First-principles data

1. electron-induced dipolar dissociation of gaseous Rh(OH)3 into Rh(OH)2⁺ and OH⁻: B2GP-PLYP-D3(BJ)//ωB97X-D3(BJ) (remark: not checked against measurements; a ground state's spin is unsure) thermochemical reaction threshold ΔE(0 K) 10.14 eV
2. 4H-silicon carbide (space group P6_3mc), Ge_{Si} defect, 4H polytype, hexagonal (h) Si site, neutral, 1e20 defects/cm³: PBEsol (partly with r2SCAN force constants) + T-matrix and Boltzmann transport (remark: the same calculation in r2SCAN missed its lab check) mean defect-induced phonon scattering rate at 2 THz 0.26 ns⁻¹, mean defect-induced phonon scattering rate at 3 THz 1.8 ns⁻¹, mean defect-induced phonon scattering rate at 4 THz 9.4 ns⁻¹, mean defect-induced phonon scattering rate at 6 THz 220 ns⁻¹, mean defect-induced phonon scattering rate at 8 THz 84 ns⁻¹, mean defect-induced phonon scattering rate at 12 THz 52 ns⁻¹
3. MgO (space group Fm-3m), Nb on Mg's site, neutral, 3 unpaired electrons: r2SCAN meta-GGA Nb off-site displacement Δr 0.00 angstrom
4. amorphous InGaZnO4 generated with a cooling rate of 3 K/ps, O atom (bonded to 3 In; 3.25 Å from the defect) at interstitial H (charge +1; as a hydroxyl; nearest metals Zn at 2.4 Å, Zn at 2.4 Å, In at 2.6 Å, Zn at 2.7 Å and In at 2.9 Å): r2SCAN meta-GGA (remark: not checked against measurements; a learned potential made the glass; without the cell's charged background, about 0.2 eV higher per unit of positive charge; with the core hole its sign may differ) initial-state O 1s core-level binding energy shift relative to the O average in the defect-free film -0.38 eV, ΔE_B(O 1s, initial state) with respect to the same site in the defect-free cell 0.05 eV
5. gas-phase dissociative electron attachment e⁻ + Si(OtBu)2 → Si(OtBu) + OtBu⁻: ωB97M-V//ωB97X-D3(BJ) (remark: not checked against measurements) thermochemical reaction threshold ΔE(0 K) 3.08 eV
6. NbBr5 adsorbed on Si-terminated NbSi2(10-12): rev-vdW-DF2 (remark: some starts fell apart, so it may be short-lived) ΔZPVE on adsorption 0.01 eV, total net Bader charge summed over the adsorbate atoms -1.18 e, ΔWF on adsorption, 1.53 nm² per adsorbate 0.51 eV, ω_max of the adsorbate (harmonic) 217 cm⁻¹
7. one Ti atom on a suspended 1H-MoS2 monolayer having a single upper-face S vacancy, with 6% biaxial tensile strain, where it lands from above, in a periodic sheet of 80 atoms: HSE06+rVV10 on r2SCAN+rVV10 geometries highest occupied level relative to vacuum on the atom side -5.88 eV, LUMO energy relative to the vacuum level on the atom's side -5.15 eV
8. the aqueous cleavage of the Si-O bond of Si(OSiH3)2(CH3)-OSiH3 (a cluster model of a low-k organosilicate) by water (helped by NH4⁺), 3 further explicit waters, etchant at 1 mol/L, associative path: ωB97M-V/C-PCM//B3LYP-D4 (remark: this method missed its lab check) activation free energy at 25 °C (largest rise from the reactants or any earlier minimum) 130.9 kJ mol⁻¹, log10 of the reaction rate per bond in 1/s from the Eyring equation at 25 °C with 1 M etchant -10.1